Simulation summary

[HISS] Zr4Ni8AlGaSb2 [C2/m]: electronic DOS in a window of about ±0.4 eV centered on the Fermi energy = 0.364 states/eV per atom
[HSE06] Nb3V2C2N3 [P3m1], Zr_Nb center (site 1 of 3), 1 in 12: electronic DOS in a window of about ±0.4 eV centered on the Fermi energy = 0.384 states/eV per atom
[PBEsol] YPdZn4 [F-43m], Cu_Pd center, 1 in 4: electronic DOS in a window of about ±0.4 eV centered on the Fermi energy = 0.504 states/eV per atom
[PBEsol] Pt3Si [C2/m], Pb substituting for Si, 1 in 8: electronic DOS in a window of about ±0.4 eV centered on the Fermi energy = 0.351 states/eV per atom
[LDA] Mg2Zr2Ti [I4/mmm]: electronic DOS in a window of about ±0.4 eV centered on the Fermi energy = 0.790 states/eV per atom
[r2SCAN] TaNbSn [I4mm], neutral Nb_Ta center, 27-atom cell: electronic DOS in a window of about ±0.4 eV centered on the Fermi energy = 0.462 states/eV per atom
[GAM] MgMnAu2 [P4/mmm], vanadium substitutional on manganese, 1 in 8: electronic DOS in a window of about ±0.4 eV centered on the Fermi energy = 0.472 states/eV per atom, degree of spin polarisation around EF = -3.79 %, net spin magnetization integrated over the cell = 33.42 μB, maximum local spin moment = 4.103 μB
[PBEsol] V6SiC3 [P21/m], neutral antisite vanadium on the silicon sublattice, 40-atom cell: electronic DOS in a window of about ±0.4 eV centered on the Fermi energy = 0.653 states/eV per atom
[r2SCAN+rVV10] Hf2NbVN4 [Cm]: electronic DOS in a window of about ±0.4 eV centered on the Fermi energy = 0.249 states/eV per atom
[PBEsol] YPd4Al3 [R-3m]: electronic DOS in a window of about ±0.4 eV centered on the Fermi energy = 0.415 states/eV per atom
[r2SCAN] Sr3Ag2In9 [C2/m]: electronic DOS in a window of about ±0.4 eV centered on the Fermi energy = 0.261 states/eV per atom
[HSE12s] VNi6Si [P4/mmm] (remark: doubtful: the average over energy may be far from the value at the Fermi level itself, and can even change the other way): electronic DOS in a window of about ±0.4 eV centered on the Fermi energy = 0.459 states/eV per atom
[rSCAN] Ti3MoSi4 [Pm]: electronic DOS in a window of about ±0.4 eV centered on the Fermi energy = 0.554 states/eV per atom
[r2SCAN] ordered Ta1.5Nb0.5Mo [P4/mmm], neutral Nb_Ta center (8-fold site), 24-atom cell: electronic DOS in a window of about ±0.4 eV centered on the Fermi energy = 0.958 states/eV per atom
[HSE06] TiNb3C3 [R3m], neutral C vacancy (site 2 of 3), 28-atom cell: electronic DOS in a window of about ±0.4 eV centered on the Fermi energy = 0.367 states/eV per atom
[HSEsol] PtNi2Cu3Al6 [Fmm2], Au substituting for Cu (next to 8 Al, 4 Cu and 2 Ni), 1 in 6: electronic DOS in a window of about ±0.4 eV centered on the Fermi energy = 0.183 states/eV per atom